First-principles data

According to r²SCAN+rVV10, a surface Ti atom (bonded to 5 N, and to F of the adsorbate; 0.2 Å above the adsorbate-free surface's top heavy atom; one of 3 alike) beside reacted ClF3 (split into Cl (on Ti) and 3 × F (on Ti)) on pristine TiN(100) (surface coverage 0.86 nm⁻²) (remark: other products may be lower) has a shortest bond length Ti-N of 2.12 Å, a longest bond length Ti-N of 2.29 Å and a bond length Ti-F (to the adsorbate) of 1.79 Å.